r2SCAN predicts that tetragonal YScIn$_{6}$ (P4/mmm) has a volumetric mass density of 7.119 g cm⁻³, a nearest-neighbor distance averaged over all atoms of 3.116 Å, a lattice constant a of 4.407 Å, a unit-cell edge length c of 9.882 Å and an average distance from the In site to its first coordination shell of 3.394 Å.

rVV10+U predicts that La2NdYPd4 (Cm) has a total magnetic moment per atom of 0.40 μB/atom.